First-principles data

P_Sc at the Σ5 (310)[001] STGB in L1₂ Al₃Sc, segregation site: most compressed Sc, boundary area per solute atom = 1.06 nm²; r2SCAN meta-GGA (remark: not checked against measurements; the solute relaxes over 1 Å off that site); segregation energy from a substitutional site in bulk Al3Sc (negative if bound): -0.16 eV